Computed values

According to DFT-HSE06, a Si dangling bond (backed by three O) with added H near the interface of SiO2 on Si(111) (at a depth of 4.8 Å in amorphous SiO2 from interface 2) (remark: one site in one model; a lower structure may be missing; this method missed its lab check) has a binding energy (positive if bound) relative to interstitial H 5.3 Å into the amorphous SiO2 (Fermi level at the VBM of Si) of 2.88 eV, a binding energy (positive if bound) relative to interstitial H 5.3 Å into the amorphous SiO2 (Fermi level at mid-gap of Si) of 3.46 eV and a binding energy (positive if bound) relative to interstitial H 5.3 Å into the amorphous SiO2 (Fermi level at the CBM of Si) of 4.00 eV.